GGA-PBEsol predicts that the (1 1 0) Ni2CuAl surface [#47] (10.3 Å thick film) has a surface energy per unit area of 1.88 J/m^2.
r²SCAN gives Ag2SiSe3 [#14] an orientationally averaged effective hole mass (harmonic average) of 1.052 m0.
rev-vdW-DF2 predicts that Bi at the Te position (Bi_Te) (site 3 of 3) in HfZr2Se3Te3 [#156] (substituted fraction x = 1/12) (remark: doubtful: it includes the strain energy of another functional's geometry) has an energy of substitution of 1.52 eV.
MACE-MPA-0 (machine-learned potential) predicts that KCuH2 [I-42d] has an E_f of -0.15 eV per atom.
HSE gives IrBi2 [#12] a calculated bandgap energy of 0.00 eV. Experiment gives IrBi2 (monoclinic, P21/c) a band gap of 0 eV (a metal, no gap).
r²SCAN gives Ta2WPt [Ama2] a mass density of 18.35 g/cm3, an average nearest-neighbor distance of 2.619 Å, a cell parameter a of 5.125 Å, a b-axis lattice constant of 7.263 Å, a lattice constant c of 7.203 Å and an avg. distance from W to its 14 NNs of 2.973 Å.
DFT-LDA predicts that a (100) film of K2NaScF6 (about 12 Å thick) has an electron affinity χ of 2.19 eV.
r²SCAN+SOC predicts that Ag4Zn [#12] has a DOS within ~0.4 eV of EF of 0.252 states/eV per atom.
HSE predicts that a neutral Si-on-Ir antisite defect (Si_Ir) in SrIrSi [#129] (supercell of 24 atoms) has a DOS within ~0.4 eV of EF of 0.399 states/eV per atom.
HSE predicts that the (0 1 0) Cu2HgGeS3Se surface [#8] (11.7 Å thick film) has a surface energy per unit area of 0.40 J/m^2.
HSE predicts that the (11-20) surface of BaCuSb [P63/mmc] (9.1 Å film) has an electron affinity χ of 2.30 eV.
GGA-PBEsol gives the (1 0 0) PdAg3 surface [#59] (9.3 Å thick film) a surface energy per unit area of 1.15 J/m^2.